## Sc2Se2O6ClF [Pm]
LDA results
remark: doubtful: it includes the strain energy of another functional's geometry
energy relative to the composition-weighted average of ScSeO3F and ScSeO3Cl in their P-1 forms: 57.11 meV per atom